DFT (PBEsol) run on β-Ga₂O₃ (C2/m), iron-on-gallium substitution (FeGa), octahedrally coordinated Ga site, +1 charge state, spin with 2 unpaired electrons (remark: sensitive to a small gap between the defect's levels) finished: stretching force constant between Fe and O (the nearest O) = 7.5 eV/Å², stretching force constant between Fe and O (the 2nd to 3rd nearest O) = 7.9 eV/Å², stretching force constant between Fe and O (the 4th nearest O) = 5.4 eV/Å², stretching force constant between Fe and O (the 5th to 6th nearest O) = 3.4 eV/Å²